DFT results

first intermediate in the aqueous oxidation of the Ga-As bond of Ga(OH)2(H2O)-AsH2 (a cluster model of GaAs) by H2O2, 3 further explicit waters, etchant at 1 mol/L, multistep oxidation; at this point: with the bond whole and no new group other than water on the metal after the oxidant has split | B3LYP-D4/C-PCM | Ga-As distance (bond to the leaving group): 2.472 Å
fifth intermediate in the aqueous oxidation of the Ga-As bond of GaCl2(H2O)-AsH2 (a cluster model of GaAs) by Br2, 3 further explicit waters, etchant at 1 mol/L, multistep oxidation; at this point: with the bond whole and a new group other than water on the metal after the oxidant has split | B3LYP-D4/C-PCM | Ga-As distance (bond to the leaving group): 2.505 Å | Ga-Br distance (new bond): 2.354 Å | angle between the new bond and the bond to the leaving group: 111 degrees
the first transition state in the aqueous oxidation of the Ga-As bond of GaCl2(H2O)-AsH2 (a cluster model of GaAs) by Br2, 3 further explicit waters, etchant at 1 mol/L, multistep oxidation; at this point: As-Br forms and Br-Br breaks | B3LYP-D4/C-PCM | Ga-As distance (bond to the leaving group): 2.427 Å | magnitude of the imaginary frequency: 51 cm-1
intermediate in the aqueous oxidation of the Ga-As bond of GaCl2(H2O)-AsH2 (a cluster model of GaAs) by H2O2, 3 further explicit waters, etchant at 1 mol/L, multistep oxidation; at this point: with the bond whole and no new group other than water on the metal after the oxidant has split | B3LYP-D4/C-PCM | Ga-As distance (bond to the leaving group): 2.505 Å
2nd intermediate in Ga-As cleavage with HF$_2$⁻(aq) as the etching species and the Ga(OH)$_2$(H$_2$O)-AsH$_2$ cluster standing in for GaAs, 3 further explicit waters, etchant at 1 mol/L, a path on which the metal first binds the new group; at this point: with the bond whole and a new group other than water on the metal | B3LYP-D4/C-PCM | Ga-As distance (bond to the leaving group): 2.490 Å | Ga-F distance (new bond): 1.834 Å | angle between the new bond and the bond to the leaving group: 105 degrees
the first transition state in the aqueous oxidation of the Ga-As bond of Ga(OH)2(H2O)-AsH2 (a cluster model of GaAs) by H2O2 with H3O⁺, 3 further explicit waters, etchant at 1 mol/L, its parts already together, multistep oxidation; at this point: As-O forms, O-O breaks and H transfer | B3LYP-D4/C-PCM | Ga-As distance (bond to the leaving group): 2.415 Å | magnitude of the imaginary frequency: 550 cm-1
intermediate in the aqueous cleavage of the Ga-As bond of Ga(OH)2(H2O)-AsH2 (a cluster model of GaAs) by water, 6 further explicit waters, in pure water, hydrolysis; at this point: with the bond whole and no new group other than water on the metal | B3LYP-D4/C-PCM | Ga-As distance (bond to the leaving group): 2.819 Å
the first transition state in the aqueous cleavage of the Ga-As bond of Ga(OH)2(H2O)-AsH2 (a cluster model of GaAs) by water, 3 further explicit waters, in pure water, hydrolysis; at this point: H transfer | B3LYP-D4/C-PCM | Ga-As distance (bond to the leaving group): 2.454 Å | magnitude of the imaginary frequency: 1071 cm-1
gaseous Ga(AsH3), name: (arsine)gallium | ωB97X-D3(BJ) | Ga-As distance: 2.750 Å
the first transition state in the aqueous cleavage of the Ga-As bond of Ga(OH)2(H2O)-AsH2 (a cluster model of GaAs) by H3PO4, 1 further explicit water, etchant at 1 mol/L, a path on which the metal first binds the new group; at this point: Ga-O forms | B3LYP-D4/C-PCM | Ga-As distance (bond to the leaving group): 2.405 Å | magnitude of the imaginary frequency: 53 cm-1 | Ga-O distance (forming bond): 2.914 Å | angle between the forming bond and the bond to the leaving group: 79 degrees
Ga(OH)$_2$(H$_2$O)-AsH$_2$ in water, starting structure, before any attack on the bond at the dash | B3LYP-D4/C-PCM | Ga-As distance (bond to the leaving group): 2.428 Å
first intermediate in the cleavage of the Ga–As bond of the GaAs cluster model Ga(OH)$_2$(H$_2$O)-AsH$_2$ by H$_3$PO$_4$ in aqueous solution, 3 further explicit waters, etchant at 1 mol/L, a path on which the metal first binds the new group; at this point: with the bond whole and a new group other than water on the metal | B3LYP-D4/C-PCM | Ga-As distance (bond to the leaving group): 2.416 Å
GaAs model cluster GaCl$_2$(H$_2$O)-AsH$_2$ at the second transition state of its gallium–arsenic bond scission by HF in aqueous medium, 3 further explicit waters, etchant at 1 mol/L, a path on which the metal first binds the new group; at this point: H transfer | B3LYP-D4/C-PCM | Ga-As distance (bond to the leaving group): 2.429 Å | magnitude of the imaginary frequency: 784 cm-1
the first transition state in the aqueous cleavage of the Ga-As bond of Ga(OH)2(H2O)-AsH2 (a cluster model of GaAs) by water (helped by NH3), 3 further explicit waters, etchant at 1 mol/L, hydrolysis; at this point: H transfer | B3LYP-D4/C-PCM | Ga-As distance (bond to the leaving group): 2.450 Å | magnitude of the imaginary frequency: 310 cm-1